First-principles data

crystal & symmetry & system & functional & result \\
\hline
BN & F$\bar{4}$3m & point defect Fe$_\text{B}$, neutral, 5 unpaired electrons & HSE06 hybrid DFT & distance from Fe to N (the 4 nearest N) 1.80 Å; stretching force constant between Fe and N (the 4 nearest N) 23.9 eV/Å² \\
AlN & - & point defect Fe$_\text{Al}$, neutral, 5 unpaired electrons & r2SCAN meta-GGA & distance from Fe to N (the 3 nearest N) 1.96 Å; stretching force constant between Fe and N (the 3 nearest N) 8.7 eV/Å²; distance from Fe to N (the 4th nearest N) 1.97 Å; stretching force constant between Fe and N (the 4th nearest N) 7.4 eV/Å² \\